Computed values

According to PBE0-D3(BJ)//ωB97X-D3(BJ), the gas-phase dissociation Pt(allyl)2 → Pt(allyl) + allyl (remark: not checked against measurements) has a bond dissociation energy (BDE) at 0 K of 4.01 eV.